DFT results

Within r2SCAN meta-GGA, La2InSn2 [P4/mbm] is found to have a Fermi-level density of states g(EF) in the presence of SOC of 0.55 per eV per atom. Rb3CrNp3Se8 [R-3m] was studied in r²SCAN+rVV10, where its Fermi-level density of states g(EF) in the presence of SOC equals 0.60 per eV per atom. Within r2SCAN meta-GGA, UNpMnFe [F-43m] is found to have a Fermi-level density of states g(EF) in the presence of SOC of 1.13 per eV per atom. Sc3I7Cl [Cm] was studied in r²SCAN+rVV10, where its Fermi-level density of states g(EF) in the presence of SOC equals 0.38 per eV per atom. Within r2SCAN meta-GGA, Mg2HfZr9 [P4/mmm] is found to have a Fermi-level density of states g(EF) in the presence of SOC of 1.09 per eV per atom and a cohesive energy including spin-orbit coupling of 4.94 eV/atom. Within r2SCAN meta-GGA, WMo2Si6 [C222] is found to have a Fermi-level density of states g(EF) in the presence of SOC of 0.007 per eV per atom. Mo2Co3Ir3 [P-6m2] was studied in r2SCAN meta-GGA, where its Fermi-level density of states g(EF) in the presence of SOC equals 0.43 per eV per atom. PaPtCu [P63/mmc] was studied in r2SCAN meta-GGA, where its Fermi-level density of states g(EF) in the presence of SOC equals 0.63 per eV per atom. Ti6PdAu [Pm-3] was studied in r2SCAN meta-GGA, where its Fermi-level density of states g(EF) in the presence of SOC equals 0.81 per eV per atom. Gd2ThP3 [Immm] was studied in r2SCAN meta-GGA, where its Fermi-level density of states g(EF) in the presence of SOC equals 0.27 per eV per atom. Within r2SCAN meta-GGA, Rb2NiOs3O12 [C2] is found to have a Fermi-level density of states g(EF) in the presence of SOC of 0.23 per eV per atom and a cohesive energy including spin-orbit coupling of 4.84 eV/atom. AuGe2Se2 [C2/m] was studied in r²SCAN+rVV10, where its Fermi-level density of states g(EF) in the presence of SOC equals 0.23 per eV per atom. Within r2SCAN meta-GGA, ScPtGe [Pnma] is found to have a Fermi-level density of states g(EF) in the presence of SOC of 0.36 per eV per atom. Within r2SCAN meta-GGA, ScTiSb [P4/nmm] is found to have a Fermi-level density of states g(EF) in the presence of SOC of 0.73 per eV per atom. Ta2NbWCo2 [Fmm2] was studied in r2SCAN meta-GGA, where its Fermi-level density of states g(EF) in the presence of SOC equals 0.75 per eV per atom and its cohesive energy including spin-orbit coupling equals 6.46 eV/atom. Within r2SCAN meta-GGA, Sc5Ir2Ga5 [Immm] is found to have a Fermi-level density of states g(EF) in the presence of SOC of 0.60 per eV per atom. Sr2Pt3GaAl4 [P-4m2] was studied in r2SCAN meta-GGA, where its Fermi-level density of states g(EF) in the presence of SOC equals 0.46 per eV per atom. Within r2SCAN meta-GGA, Ba2CaAu4Sn3 [P-4m2] is found to have a Fermi-level density of states g(EF) in the presence of SOC of 0.40 per eV per atom. Ba2Pd2Au [Immm] was studied in r2SCAN meta-GGA, where its Fermi-level density of states g(EF) in the presence of SOC equals 0.46 per eV per atom. Within r²SCAN+rVV10, Y4AuBiSe2 [P2/m] is found to have a Fermi-level density of states g(EF) in the presence of SOC of 0.54 per eV per atom. ScNbSb [I4/mmm] was studied in r2SCAN meta-GGA, where its Fermi-level density of states g(EF) in the presence of SOC equals 0.60 per eV per atom. TiMn2Pt9 [P4/mmm] was studied in r2SCAN meta-GGA, where its Fermi-level density of states g(EF) in the presence of SOC equals 0.79 per eV per atom and its cohesive energy including spin-orbit coupling equals 5.43 eV/atom. Cu5Au6As [Immm] was studied in r2SCAN meta-GGA, where its Fermi-level density of states g(EF) in the presence of SOC equals 0.29 per eV per atom. Within r2SCAN meta-GGA, Y2VIr4Ge3 [P-4m2] is found to have a Fermi-level density of states g(EF) in the presence of SOC of 0.57 per eV per atom.